* PtSTe (P2/m, No. 10), Pm-type order, 67% pairs of dissimilar atoms: PBE+D3(BJ) density 9.267 g cm⁻³, average nearest-neighbor distance ⟨d_NN⟩ 2.491 Å
* rubidium hexafluoronickelate(IV) (Fm-3m, No. 225), ε_biax = +1% in the (001) plane: DFT-PBEsol density 3.814 g cm⁻³, average nearest-neighbor distance ⟨d_NN⟩ 2.056 Å, shortest center-to-vertex distance in the F coordination polyhedron 1.789 Å, longest F bond length in the first coordination shell 1.790 Å, (001) out-of-plane strain -0.869 %
* cubic scandium mononitride, ε_biax = +1.2% in the (001) plane: DFT-PBE density 4.206 g cm⁻³, average nearest-neighbor distance ⟨d_NN⟩ 2.239 Å, shortest center-to-vertex distance in the Sc coordination polyhedron 2.239 Å, longest Sc bond length in the first coordination shell 2.280 Å, (001) out-of-plane strain -0.622 %; vs measured: unstrained ScN (cubic, Fm-3m): density 4.21 g/cm³ (theoretical density)
* VMoSi2 (Pmmm, No. 47): DFT (LDA) density 6.407 g cm⁻³, average nearest-neighbor distance ⟨d_NN⟩ 2.486 Å, lattice parameter a 3.180 Å, cell parameter along the b axis 3.821 Å, c 4.332 Å, average of the 12 shortest interatomic distances from the Mo site 2.687 Å
* HfN (P63/mmc), started as NiAs type: DFT-PBEsol density 13.57 g cm⁻³, average nearest-neighbor distance ⟨d_NN⟩ 2.280 Å, lattice parameter a 3.116 Å, c 5.602 Å, shortest interatomic distance involving Hf 2.280 Å; vs measured: HfN (Fm-3m): density 14 g/cm³ (theoretical density)
* ordered Mg0.25Zn0.75O (Pm, No. 6): DFT-PBE density 4.783 g cm⁻³, average nearest-neighbor distance ⟨d_NN⟩ 1.995 Å
* TaMo2W4Al (P4/mmm, No. 123): DFT-r2SCAN density 14.75 g cm⁻³, average nearest-neighbor distance ⟨d_NN⟩ 2.743 Å, lattice parameter a 4.483 Å, c 6.357 Å, average of the 8 shortest interatomic distances from the Mo site 2.748 Å
* Ge4SSe3 (P4/mmm): DFT-PBEsol density 5.552 g cm⁻³, average nearest-neighbor distance ⟨d_NN⟩ 2.720 Å, lattice parameter a 3.900 Å, c 11.00 Å, average of the 6 shortest interatomic distances from the Ge site 2.755 Å